Formula & Case & Method & Remark & Result \\
\hline
aqueous species In(C3H6NO2)(H2O)4²⁺ & octahedral, singlet, ligand bound by 1 amine N and 1 carboxyl O; ligand, in any protonation state: L-alaninate & B3LYP-D4/C-PCM with no outer waters & - & highest ν_harm 3797 cm^-1 \\
amorphous In-Ga-Zn oxide (In:Ga:Zn = 5:1:6) & random atom, defect-free & HSE06 ΔSCF on r2SCAN geometries & not checked against measurements; a learned potential made the glass & Ga 2p core-level shift (CLS) averaged over 8 sites and referenced to the mean Ga binding energy in the defect-free film -0.04 eV; Ga 2p core-level shift (CLS) from the mean Ga 2p BE of the defect-free film, minimum across 8 sites -0.21 eV; Ga 2p binding energy minus its mean over Ga atoms in the defect-free film, highest of 8 sites 0.15 eV; 1-standard-deviation spread of the Ga 2p XPS chemical shift over 8 sites 0.14 eV; Ga 2p BE shift vs. the defect-free film's Ga mean (average of the 5 sites with 4 O as bonded neighbors) -0.05 eV; Ga 2p BE shift vs. the defect-free film's Ga mean (average of the 3 sites with 5 O as bonded neighbors) -0.02 eV \\